DFT results

When orthorhombic GaAgTeS in I2<sub>1</sub>2<sub>1</sub>2<sub>1</sub>, #24 is calculated with B1WC, the calculated band gap E<sub>g</sub> is 1.48 eV.